DFT results

HISS run on hexagonal Zr3Ti3Ge2Sb (#189) finished: calculated band gap = 0.00 eV
DD-r²SCANH run on TiSi3C4 (Amm2), +1.5% uniaxial strain along [010] finished: calculated band gap = 2.34 eV
MACE-MPA-0 (machine-learned potential) run on orthorhombic La2AgCu (#38) finished: shear modulus (Hill average) = 11.15 GPa, Young's modulus (Hill average) = 30.78 GPa, Poisson's ratio (Hill average) = 0.380, longitudinal speed of sound in a polycrystal = 2.893 km/s, transverse speed of sound in a polycrystal = 1.274 km/s, elastic Debye temperature = 142.5 K
PBEsol run on rhombohedral ordered Ga0.375Al0.625Sb (#160) finished: bulk modulus = 53 GPa
PBEsol run on orthorhombic V3CrW2 (#38) finished: density of states within about 0.4 eV of the Fermi level = 0.908 states/eV per atom, shear modulus (Hill average) = 67.60 GPa, Young's modulus (Hill average) = 186.1 GPa, highest zone-centre vibration of the computed cell = 311.3 cm⁻¹, energy of mixing from V2W and Cr2W in the I4/mmm structure = -34.20 meV/atom, Poisson's ratio (Hill average) = 0.376
LDA run on GaBr2I (P-1), at 4 GPa finished: volume = 26.7 Å³/atom
PET-OMat-S (machine-learned potential) run on 4H-SiC, +3% shear deformation between [0001] and [1-100] finished: energy relative to the unstrained cell = 4.585 meV/atom, shear stress = 4.690 GPa
mBEEF run on tetragonal FeIn3 (#136) (remark: doubtful: it includes the strain energy of another functional's geometry) finished: formation energy = 0.08 eV/atom
r2SCAN run on tetragonal B7N5Sb2 (#119) finished: density = 4.939 g/cm³, mean distance to the nearest neighbour = 1.725 Å, lattice constant a = 2.644 Å, lattice constant c = 37.44 Å, mean distance from the Sb site to its 4 nearest neighbours = 2.621 Å
PBEsol+SOC run on MgLa2TlN (P4/mmm) (remark: doubtful: it includes the strain energy of another functional's geometry) finished: formation energy = -0.79 eV/atom
r2SCAN run on monoclinic ordered Rb0.5Li0.5IO3 (#6) (remark: without LO-TO splitting) finished: highest zone-center phonon frequency = 820 cm-1
r²SCANh run on monoclinic InAl3N3P (#6), -1.5% biaxial strain parallel to (001) finished: calculated smallest direct gap = 0.710 eV
HSE06 run on trigonal Mg5ZnS2Te4 (#156), -1.2% biaxial strain parallel to (0001) finished: strain normal to the (0001) plane = 0.841 %
PBEsol run on triclinic Bi2Sb4O8S (#2) finished: hole mass (harmonic mean over directions) = 0.983 m_e, shear modulus (Hill average) = 20.56 GPa, Young's modulus (Hill average) = 48.19 GPa, highest zone-centre vibration of the computed cell = 668.1 cm⁻¹, Poisson's ratio (Hill average) = 0.172, longitudinal speed of sound in a polycrystal = 2.783 km/s
PBEsol run on trigonal ordered CdSn2Se2.5Te0.5 (#156), using the Pb2Sn4Se5Te cell parameters finished: density of states within about 0.4 eV of the Fermi level = 0.112 states/eV per atom
LDA run on trigonal InBPAs (#156) finished: elastic constant C33 = 248.8 GPa, elastic constant C44 = 41.14 GPa, Poisson's ratio (Hill average) = 0.268, Vickers hardness (empirical estimate) = 7.330 GPa, longitudinal speed of sound in a polycrystal = 5.447 km/s, transverse speed of sound in a polycrystal = 3.065 km/s